Simulation summary

Calculations on In₄Cu₂La₃ in C2/m with r2SCAN meta-GGA yield a partial DOS of La 5d states at EF per eV and La atom of 1.17, a partial DOS of La 4f states at EF per eV and La atom of 0.067, a partial DOS of Cu 3d states at EF per eV and Cu atom of 0.11, a partial DOS of In 5s states at EF per eV and In atom of 0.022 and a partial DOS of In 5p states at EF per eV and In atom of 0.29.
Calculations on CrSrN₂ in Cmce with r2SCAN meta-GGA yield a Vzz at the Sr nucleus of -8.89 ×10²¹ V/m², a (Vxx − Vyy)/Vzz at the Sr site of 0.39, a Sr NQCC (absolute value) of 65.6 MHz, a highest ν_NQR(Sr) of 10.8 MHz, a Vzz at the Cr nucleus of 3.23 ×10²¹ V/m² and a (Vxx − Vyy)/Vzz at the Cr site of 0.46.
Calculations on Pt₂La₅O₁₂ in C2/m with r2SCAN meta-GGA yield a total magnetic moment per atom of 0.05 μB per atom.
With r²SCAN+rVV10, we obtain for Sn₂Se₃S in Pmn2₁ an effective electron mass in the a direction of 0.32 m0, an effective mass of electrons along the crystallographic b axis of 0.33 m0 and an electron effective mass along [001] of 0.44 m0.
With r2SCAN meta-GGA, we obtain for SnCu₄Sc in F4̄3m a minimum Cu–Cu interatomic distance of 2.48 angstrom, a Cu–Sn nearest-neighbor distance of 2.92 angstrom and a Sc–Cu nearest-neighbor distance of 2.92 angstrom.
Calculations on Eu6NbO12 in R-3 with r2SCAN meta-GGA yield a magnetisation μ0M of 1.51 T and a spin polarization at the Fermi level of 100 %.
Calculations on RhNi₃ in C2/m with r²SCAN with spin–orbit coupling yield a magnetocrystalline anisotropy constant of 0.48 MJ/m³, a magnetocrystalline anisotropy energy of 0.035 meV per magnetic atom, an anisotropy field of 1.5 T, a κ (magnetic hardness) of 0.97, an upper bound on (BH)_max of 128 kJ/m³ and a μ₀M_spin of 0.80 T.
Calculations on Mn₄ZrB₂ in Cmmm with r2SCAN meta-GGA yield a Vzz at the Zr nucleus of -3.82 ×10²¹ V/m², a (Vxx − Vyy)/Vzz at the Zr site of 0.04, a Zr NQCC (absolute value) of 16.3 MHz, a highest ν_NQR(Zr) of 4.87 MHz, a Vzz at the B nucleus of -0.26 ×10²¹ V/m² and a (Vxx − Vyy)/Vzz at the B site of 0.27.
Calculations on K2B4O5(OH)4 in Pbcn with r2SCAN meta-GGA yield a conduction-band effective mass of 0.65 m0.
With r²SCAN shifted to the HSE06 gap, we obtain for Ti₄Sr₃BaO₁₂ in P4/mmm an absorption threshold for vertical transitions at α = 1 μm⁻¹ of 3.64 eV, a computed energy difference ΔE (absorption onset minus band gap) of 0.36 eV, an absorption threshold for vertical transitions at α = 10 μm⁻¹ of 4.00 eV, a direct-transition absorption coefficient α(589 nm) of 0.00 per μm and a maximum theoretical PV efficiency for a 0.5-micrometer-thick absorber (direct absorption only) of 0.7 %.
Calculations on CrRb₅Cl₈ in Cmmm with r²SCAN+U+rVV10 yield an effective valence band density of states (300 K) of 7e+20 cm⁻³, an energy separation to the next valence band of the same spin of 0.00 eV and a splitting between the highest spin-up and highest spin-down valence states of 0.06 eV.
With r²SCAN+U, we obtain for AgNi2TeO6 in P1 a magnetic moment at the Ag site of 0.42 μ_B.
With r²SCAN+U, we obtain for UO(AsO4) in C2/c a U spin moment magnitude (with SOC) of 0.83 μ_B.
Calculations on C₄H₉NO₂S in P1̄ with r²SCAN with spin–orbit coupling yield a r2SCAN+SOC band gap of 4.62 eV.
With r2SCAN meta-GGA, we obtain for TiHg₆P₄Cl₇ in Pa3̄ a Ti spin moment magnitude (with SOC) of 0.79 μ_B.
Calculations on Bi₂TmNa₃S₆ in C2/m with r2SCAN meta-GGA yield a conduction-band effective mass of 0.58 m0.